Simulation summary

Task: estimate the HSE06 hybrid DFT result for ordered ZnSe0.25Te0.75 (Pmm2).
Answer: electron effective mass 0.12 electron masses

Q: What does r2SCAN+D4 give for LuNaSSe (R-3m)?
A: The electron effective mass is 0.78 electron masses.